{"formula": "wurtzite ZnO", "sg": "P63mc", "case": "Mg on Zn's site next to a vacancy of Zn, charge -1, spin 1/2, about Cs symmetry, nucleus: Zn with 4 O at 1.96 to 1.98 Å, 3.55 Å from the atom with the most spin", "xc": "DD-PBE0 on HSE06 geometries", "quadrupole coupling eQVzz/h of ⁶⁷Zn [MHz]": -1.99, "net spin on the atom (in its Voronoi cell) [electrons]": -0.001}
{"formula": "InGaZnO₄", "sg": "P2/m, monoclinic", "case": "Va_In, Ga and Zn ordered in rows, charge -1, spin 1, on the In site with 6 O at a mean 2.19 Å, about C2h symmetry, nucleus: Zn with 5 O at 1.96 to 2.21 Å, 2.02 Å from the atom with the most spin, mean of 2 alike", "xc": "r²SCAN on HSE06 geometries", "remark": "this charge is never the stable one", "quadrupole coupling eQVzz/h of ⁶⁷Zn [MHz]": -10.7, "net spin on the atom (in its Voronoi cell) [electrons]": 0.023}